First-principles data

We ran r2SCAN meta-GGA on L12 Ni3Ge (Pm-3m) (-4.5% biaxial strain in the (111) plane) (remark: without LO-TO splitting) and found that its highest Γ-point phonon frequency is 368 cm^-1.